First-principles data

According to rev-vdW-DF2, Al(Me-amd)(CH3) adsorbed on Ru(10-15) (Me-amd: N,N'-dimethylacetamidinate) (remark: some starts fell apart, so it may be short-lived) has a d(C–C) in the adsorbate of 1.50 angstrom.